Simulation summary

formula & symmetry & system & method & result \\
\hline
InGaN2 & P3m1 & - & GFN1-xTB (tight binding) & cell volume per atom 15.0 Å^3/atom \\
ordered InP0.25As0.25Sb0.5 & No. 82 & ε_biax = -0.75% in the (001) plane & PET-OMat-S (machine-learned potential) & elastic strain energy 0.686 meV per atom; mean in-plane stress σ∥ (positive = tensile) -0.463 GPa \\
GdNiIrGe2 & P4/nmm & - & PBE+U & cell volume per atom 17.6 Å^3/atom \\
Hg (quicksilver) & No. 191 & - & r2SCAN meta-GGA & average electron speed at the Fermi level 10.34 10⁵ m/s \\